DFT results

According to PET-OMat-S (machine-learned potential), Cd substituting for Sc in Sc2SbBi in P63/mmc (1 in 16) has a substitution energy E_sub of 2.3 eV.